First-principles data

According to r2SCAN, an O atom (bonded to 1 In, 1 Ga and 1 Zn; 2.88 Å from the defect) at interstitial H (charge -1; as H on metal; nearest metals In at 1.8 Å, In at 2.2 Å, Zn at 2.8 Å, In at 3.2 Å and Ga at 3.4 Å) in a-In–Ga–Zn–O with cation ratio In:Ga:Zn = 3:2:1 (remark: such values missed their lab check; a learned potential made the glass; usually not the lowest form at this charge) has a ¹⁷O quadrupolar coupling constant C_Q of 3.70 MHz and an EFG asymmetry parameter η of 0.41.
According to r2SCAN, an O atom (bonded to 3 Ga; 2.46 Å from the defect) at an O vacancy (charge 0; the missing O was bonded to 3 Ga; nearest metals Ga at 1.9 Å, Ga at 2.2 Å, Ga at 2.4 Å, Ga at 2.6 Å and Ga at 3.9 Å) in amorphous In-Ga-O with In:Ga = 1:5 (remark: such values missed their lab check; a learned potential made the glass) has a ¹⁷O quadrupolar coupling constant C_Q of 4.83 MHz and an EFG asymmetry parameter η of 0.30.
According to HSE06 on r2SCAN geometries, an O atom (bonded to 2 Ga and 1 Zn; 2.75 Å from the defect) at an O vacancy (charge 0; the missing O was bonded to 2 Ga and 1 Zn; nearest metals Ga at 1.5 Å, Ga at 1.6 Å, Zn at 1.6 Å, Zn at 3.7 Å and Ga at 3.8 Å) in amorphous Ga-Zn-O with Ga:Zn = 2:1 (remark: such values missed their lab check; a learned potential made the glass) has a ¹⁷O quadrupolar coupling constant C_Q of 5.47 MHz.
At the r2SCAN with semicore states level, an O atom (bonded to 1 In and 2 Ga at 1.85 to 2.22 Å) in amorphous In-Ga oxide (In:Ga = 1:2) (defect-free, quenched sample 8) (remark: such values missed their lab check; a learned potential made the glass) shows a ¹⁷O quadrupolar coupling constant C_Q of 5.71 MHz.
At the LAK on r2SCAN geometries level, an O atom (bonded to 3 In and 1 Ga at 1.94 to 2.27 Å) in amorphous In-Ga-O with In:Ga = 2:1 (melt-quench model no. 3, without defects) (remark: such values missed their lab check; a learned potential made the glass; the sign means little, as η is near 1) shows a ¹⁷O quadrupolar coupling constant C_Q of 1.90 MHz.
At the HSE06 on r2SCAN geometries level, an O atom (bonded to 2 Ga and 1 Zn; 3.05 Å from the defect) at interstitial H (charge -1; as H on metal; nearest metals Ga at 1.5 Å, Ga at 2.4 Å, Ga at 2.6 Å, Ga at 3.0 Å and Ga at 3.1 Å) in amorphous Ga-Zn-O with Ga:Zn = 5:1 (remark: such values missed their lab check; a learned potential made the glass; usually not the lowest form at this charge) shows a ¹⁷O quadrupolar coupling constant C_Q of 5.97 MHz.
According to HSE06 on r2SCAN geometries, an O atom (bonded to 2 Ga and 1 Zn; 3.45 Å from the defect) at an O vacancy (charge 0; the missing O was bonded to 2 Ga and 1 Zn; nearest metals Zn at 1.4 Å, Ga at 1.7 Å, Ga at 3.0 Å, Ga at 3.1 Å and Ga at 3.4 Å) in amorphous Ga-Zn-O with Ga:Zn = 1:1 (remark: such values missed their lab check; a learned potential made the glass) has a ¹⁷O quadrupolar coupling constant C_Q of 5.50 MHz.
At the LAK on r2SCAN geometries level, an O atom (bonded to 1 In, 1 Ga and 1 Zn at 1.85 to 2.10 Å) in amorphous In-Ga-Zn oxide (In:Ga:Zn = 2:1:3) (defect-free, quenched sample 7) (remark: such values missed their lab check; a learned potential made the glass) shows a ¹⁷O quadrupolar coupling constant C_Q of 3.81 MHz.